Compound & Space group & Method & Remark & Formation enthalpy [eV per atom] & measured \\
\hline
NbZrN$_{2}$ & P$\bar{6}$m2 & LDA & doubtful: it includes the strain energy of another functional's geometry & -2.03 & - \\
SnSe$_{2}$ & R$\bar{3}$m & rev-vdW-DF2 & - & -0.34 & SnSe2 (P-3m1): formation enthalpy -0.4308 eV/atom (298 K) \\
Ti5In4Al & P4/mmm & PBEsol & - & -0.26 & - \\
ScTaO$_{4}$ & Cmmm & SevenNet-0 (machine-learned potential) & - & -3.20 & - \\
Sr$_{2}$Se$_{3}$ & P$\bar{1}$ & PBEsol & - & -1.57 & - \\
Hf$_{3}$ScSb$_{2}$ & P$\bar{4}$m2 & PBEsol & - & -0.48 & - \\
Ag2S3 & R-3m & r2SCAN+D3(BJ) & - & 0.09 & - \\
Zn$_{4}$AtI$_{7}$ & Cm & r2SCAN+rVV10 & - & -0.82 & - \\